With transition-state theory on optB88-vdW//r2SCAN+rVV10 (no better than guessing on published processes), we obtain for the initial uptake of isopropoxodimethylaluminium with no inhibitor on clean Cu(111) vs. amorphous SiO2 with 4.1 OH/nm² (precursor at 10 Pa) (remark: r2SCAN+rVV10 missed its lab check on sticking probabilities; first steps on ideal surfaces, not a film's selectivity; one patch of a glass that a learned potential made; the reference surface relaxed to a lower form; the slab has a lower form; this approach missed its lab check on selectivity; uptake on Cu(111) may be too high; uptake on SiO2 may be too high) a log10 of the uptake rate on Cu(111) over that on SiO2 (150 °C) of -0.1 and a log10 of the uptake rate on Cu(111) over that on SiO2 (250 °C) of -0.6.